Calculated properties

compound	system	theory	remark	result
indium zinc oxide (amorphous, 2 In per 1 Zn)	O atom (bonded to 1 In and 2 Zn; 3.79 Å from the defect) at interstitial H (charge -1; as H on metal; nearest metals Zn at 1.6 Å, Zn at 1.7 Å, In at 2.9 Å, In at 3.3 Å and Zn at 3.6 Å)	HSE06 on r²SCAN geometries	such values missed their lab check; a learned potential made the glass; usually not the lowest form at this charge; includes a lasting rearrangement of the glass; the sign means little, as η is near 1	electric quadrupole coupling constant C_Q of the O-17 nucleus -2.70 MHz
bare β-Ga2O3(010)	reaction GaCl3(CH3CN)* + CH3CN(g) → GaCl3(CH3CN)2* at a top Ga atom (originally bonded to 3 O), 1.37 nm² cell	rev-vdW-DF2//r²SCAN+rVV10	not checked against measurements; a state may be metastable; the surface is metastable, as it has a lower form	reaction energy of ligand uptake -0.49 eV